First-principles data

An O atom (neighbours Zn at 1.86 Å (which has 3 O), Ga at 1.90 Å (4 O), Ga at 1.90 Å (4 O); 3.92 Å from the defect) at an O vacancy (charge +2; the missing O was bonded to 2 Ga and 1 Zn; nearest metals Ga at 2.0 Å, Ga at 2.3 Å, Zn at 2.5 Å, Ga at 3.1 Å and Ga at 3.4 Å) in amorphous gallium zinc oxide with an atomic Ga:Zn ratio of 2:1 (1 eV broadening, energy scale calibrated to ZnO's measured peak) was studied in r2SCAN with a full core hole (remark: not checked against measurements; a learned potential made the glass; includes a lasting rearrangement of the glass), where its X-ray absorption cross section at the single peak of the oxygen K edge equals 1.30 Mb.
an extra Pt atom in amorphous InGaZnO4 (mean over cells' lowest sites) was studied in r2SCAN+rVV10 on r2SCAN geometries (remark: not checked against measurements; a learned potential made the glass), where its ε(+4/+2) − Ev equals 0.11 eV.
Within binary-encounter-Bethe (BEB) theory on G0W0 levels//ωB97X-D3(BJ), gaseous Ni(OH)(dmap) (name: (1-dimethylamino-2-propoxo)(hydroxo)nickel) (remark: not checked against measurements) is found to have a total ionization cross section at an incident electron energy of 10 eV of 0.135 Å², a total ionization cross section at an incident electron energy of 12 eV of 0.900 Å², a total ionization cross section at an incident electron energy of 15 eV of 2.81 Å², a total ionization cross section at an incident electron energy of 20 eV of 7.34 Å², a total ionization cross section at an incident electron energy of 30 eV of 14.4 Å² and a total ionization cross section at an incident electron energy of 50 eV of 21.1 Å².
Within HSE, Ga on Mg's site next to Na on Mg's site in MgO (Fm-3m) (in its lowest form at each charge) (remark: not checked against measurements) is found to have a relaxation volume ΔV_rel of the 0 charge state of 3.4 Å^3, a lowest (most negative or least positive) strain derivative of the formation energy among defect orientations, (001) biaxial tension, q = 0 of -51 meV/%, a largest (most positive or least negative) strain derivative of the formation energy among defect orientations, (001) biaxial tension, q = 0 of -42 meV/%, a strain derivative of the defect formation energy for uniaxial stress along [110] (tensile strain positive), charge state 0, minimum over defect orientations of -27 meV/% and a dE_f/dε for uniaxial stress ∥ [110] (ε > 0 in tension, q = 0, max. over orientations) of -13 meV/%.
Within PBEsol on r2SCAN geometries, K diffusion via vacancies in OsAl (Pm-3m, No. 221) (on Al's site, paired with a vacancy of Al) (remark: not checked against measurements; activation energies built on it missed their lab check) is found to have an Em (3D) of 4.09 eV and a peak energy of the highest impurity–vacancy exchange step, measured from the most strongly bound impurity–vacancy pair of 4.09 eV.
the Pt(111)/w-Al0.67Sc0.33N(0001)/Pt(111) capacitor in short circuit (8 cation planes thick, ordered alloy with zigzag chains of the rarer cation, fcc Pt strained to fit the film, abrupt single-domain model, with Sc in place of all the outermost cations at its top interface, polarized toward the top interface, at the interface that the polarization points toward) was studied in r2SCAN+rVV10 (remark: not checked against measurements), where its interlayer spacing between the last cation layer of the film and the first electrode layer equals 2.55 Å, its buckling of the first electrode layer equals 0.03 Å, its areal Bader charge density of the nearer half of the electrode equals -4.92 e/nm², its mean Bader charge on the outermost nitrogen atoms of the film equals -1.85 e and its z(outermost N) − z(outermost cations) in the film (z pointing outward) equals -0.72 Å.
Pt dissolved in VN (P-6m2, No. 187) (rich limits set by the pure elements or spontaneous vacancies, ignoring other compounds) was studied in optB86b-vdW on r2SCAN geometries (remark: the same calculation in r2SCAN missed its lab check; may not be converged with the cell's size; this route is in doubt), where its activation energy for N-vacancy-mediated diffusion at equilibrium under V-rich conditions, referenced to the most stable site equals 4.60 eV and its N-rich equilibrium activation enthalpy of diffusion via V_N, with its most stable site as the zero of energy equals 12.80 eV.
loss of a C atom from CH3C* to the Rh(100) surface, leaving CH3* + C* was studied in RPBE//rev-vdW-DF2 (remark: not checked against measurements), where its ΔE of reaction with adsorbates at infinite separation equals 0.30 eV.
Within r²SCAN, Mn on Zr's site in monoclinic ZrO2 (P21/c) (net spin 3 μB at charge 0 and 4 μB at charge -1) (remark: such barriers missed their lab check, and real ones can be far lower) is found to have a Marcus barrier for electron capture in charge state 0 of 0.30 eV.
Within binary-encounter-Bethe (BEB) theory on G0W0 levels//ωB97X-D3(BJ), gaseous MgCl(OSiMe3) (name: chloro(trimethylsiloxo)magnesium) (remark: not checked against measurements) is found to have a total ionization cross section at an incident electron energy of 12 eV of 0.483 Å², a total ionization cross section at an incident electron energy of 15 eV of 2.97 Å², a total ionization cross section at an incident electron energy of 20 eV of 8.07 Å², a total ionization cross section at an incident electron energy of 30 eV of 14.8 Å², a total ionization cross section at an incident electron energy of 50 eV of 19.9 Å² and a total ionization cross section at an incident electron energy of 70 eV of 20.7 Å².
A H interstitial paired with Ca incorporated on the Hf sublattice in m-HfO2 (net spin 0 μB at charge +1 and 1 μB at charge 0, in a metastable form at charge 0) was studied in DD-r2SCAN (remark: one charge is never the lowest (negative U); one vibration describes it poorly; such values missed their lab check), where its ħΩ (charge +1, +1/0 configuration coordinate) equals 84 meV, its Huang-Rhys parameter for charge state 0, from the relaxed geometry of charge state +1 equals 120 and its ħΩ (charge 0, +1/0 configuration coordinate) equals 36 meV.
Within LC-ωPBE-D3(BJ)/SMD//B3LYP-D4, the oxidation by aqueous H2O2 plus NH3 of the Si-Si back bond of SiHF-Si on an edge of an H-capped Si10 cluster ((100) model) (3 further explicit waters, etchant at 1 mol/L, its parts already together, multistep oxidation) (remark: this method missed its lab check) is found to have a Gibbs energy of activation at 25 °C taken as the largest increase from the reactants or any preceding minimum of 42.8 kJ/mol and a base-10 logarithm of the per-bond Eyring rate in s⁻¹ at 25 °C and a pre-associated etchant concentration of 1 mol L⁻¹ of 5.3.
Pb incorporated on the Al sublattice in YAl3N4 (Cm, No. 8) (an ordered alloy, on the 2a site with 4 N neighbours at a mean 1.96 Å) was studied in r²SCAN, where its unpaired electron number in the q = +1 state equals 0.0, its unpaired electron number in the q = 0 state equals 1, its unpaired electron number in the q = -1 state equals 0.0, its unpaired electron number in the q = -2 state equals 1, its Pb local moment for q = 0 (PAW sphere) equals 0.11 Bohr magnetons and its Pb local moment for q = -2 (PAW sphere) equals 0.19 Bohr magnetons.
Within HISS + transition-state theory with a kT/h prefactor, an O vacancy near the interface of amorphous SiO2 on monolayer MoS2 (8.0 Å into the amorphous SiO2 from interface 1, total charge 0, reaction: Si-Si + a free H atom → Si• + H-Si, or a bridge of H) (remark: one path at one site in one model; may include a change elsewhere in the stack; not checked against measurements) is found to have a common logarithm of the zero-point-corrected back-reaction rate in s⁻¹ at 125 °C of -7.7 and a common logarithm of the zero-point-corrected back-reaction rate in s⁻¹ at 400 °C of 1.0.
A suspended 1.71 nm diameter [100]-oriented nanowire of NbP (I4_1md, No. 109) (48 atoms per repeat, as Nb24P24, 300 K, current along the wire) was studied in PBEsol on rescaled r2SCAN geometries (remark: not checked against measurements; another spin state competes), where its conductance in the ballistic limit (Fermi energy shifted by -0.2 eV) equals 6.10 G₀, its conductance in the ballistic limit (Fermi energy shifted by -0.1 eV) equals 6.56 G₀, its conductance in the ballistic limit (Fermi energy shifted by +0.1 eV) equals 7.38 G₀ and its conductance in the ballistic limit (Fermi energy shifted by +0.2 eV) equals 8.09 G₀.
Within HSE, an Al vacancy paired with N incorporated on the O sublattice in theta-Al2O3 (C2/m, No. 12) (charge 0, spin 1, on the Al site with 4 O at a mean 1.77 Å and the O site with 3 Al at a mean 1.83 Å, about Cs symmetry, nucleus: N with 1 O at 1.27 Å and 1 Al at 2.30 Å, part of the defect and with the most spin) is found to have an a_iso(¹⁴N) of 32.8 MHz, a ¹⁴N anisotropic hyperfine constant b (A∥ = a + 2b) of -20.9 MHz, a ¹⁴N nuclear quadrupole coupling constant of 2.19 MHz, a ηQ of 0.16, a N↑ − N↓ in the atom's Voronoi cell of 1.407 electrons and a s contribution to the site's PAW-sphere spin magnetisation of 0.040 electrons.